DFT results

[r2SCAN+rVV10] HfZr3Nb2V2N8 (P1): density of states within about 0.4 eV of the Fermi level = 0.260 states/eV per atom
[mTASK] Ba-Zn-Al compound BaZnAl3 (I4mm), substitutional Cd impurity at the Al site (Cd_Al) (5-fold site), substitution level 1/15: density of states within about 0.4 eV of the Fermi level = 0.310 states/eV per atom
[vdW-DF2] hafnium zirconium carbide (Hf2ZrC3) (P-1), substitutional W impurity at the Zr site (W_Zr), substitution level 1/4: density of states within about 0.4 eV of the Fermi level = 0.193 states/eV per atom
[DFT-HSE06] TiAl3-type Pd3In, substitutional Pb impurity at the Pd site (Pb_Pd) (site 2 of 2), substitution level 1/24: density of states within about 0.4 eV of the Fermi level = 0.290 states/eV per atom
[DFT-PBEsol] MgYSc4 (P4/mmm): density of states within about 0.4 eV of the Fermi level = 1.546 states/eV per atom
[DFT-PBEsol] IrNiCuAl3 (P4mm): density of states within about 0.4 eV of the Fermi level = 0.267 states/eV per atom
[DFT-HSE06] Hf2Nb2CN2 (Imm2): density of states within about 0.4 eV of the Fermi level = 0.304 states/eV per atom
[DFT-r2SCAN] MoPAs (C2/m): density of states within about 0.4 eV of the Fermi level = 0.282 states/eV per atom